DFT results

| crystal | system | functional | remark | result |
|---|---|---|---|---|
| P63mc 4H-SiC with 1.56% substitution of C by Be (7.6×10²⁰ cm⁻³) | periodic neutral impurity centers of 3m symmetry, pseudo-cubic site with a first shell of 4 Si, pristine r2SCAN lattice vectors, non-SOC calculation | TASK on r²SCAN geometries | not checked against measurements; another form is close in energy, and other methods may prefer it | CBM energy of the doped crystal relative to the pristine CBM, after alignment at the host cores 0.068 eV; conduction-band-edge spectral weight after doping 97 %; fraction of the conduction band edge state on beryllium 0.7 %; minority-spin CBM minus majority-spin CBM 0.034 eV |
| rhombohedral InGaZnO₄ (R3m) with B substituting for 25% of the Zn (3.1×10²¹ dopants per cm³) | crystal with separate Ga and Zn layers, neutral dopants in a periodic supercell, undoped r2SCAN lattice parameters, Cs site symmetry, without SOC | LAK on r²SCAN geometries | not checked against measurements; the host is distorted throughout the cell; another form is close in energy, and other methods may prefer it | CBM energy of the doped crystal relative to the pristine CBM, after alignment at the host cores -0.117 eV; conduction-band-edge spectral weight after doping 93 %; fraction of the conduction band edge state on boron 1.0 % |
| 3C-SiC (F-43m) with Cd on 3.12% of the Si sites (1.5×10²¹ cm⁻³) | periodic array of neutral dopants, at the undoped r2SCAN lattice, no spin-orbit coupling | LAK on r²SCAN geometries | not checked against measurements | CBM energy of the doped crystal relative to the pristine CBM, after alignment at the host cores 0.164 eV; conduction-band-edge spectral weight after doping 93 %; fraction of the conduction band edge state on cadmium 3.6 %; minority-spin CBM minus majority-spin CBM 0.008 eV |